Simulation summary

monoclinic HfO₂, carbon atom occupying an oxygen lattice site (C_{O}), on the O site with 3 Hf neighbours at a mean 2.08 Å, net spin 1 μB at charge +1 and 0 μB at charge 0, in a metastable form at charge 0 / DD-r2SCAN (remark: it has rearranged away from the named sites; one charge is never the lowest (negative U); the host also self-traps holes; such values missed their lab check) / vertical photoluminescence energy for hole capture at charge 0: 2.44 eV / Franck-Condon photoionization energy for hole release from charge +1: 5.35 eV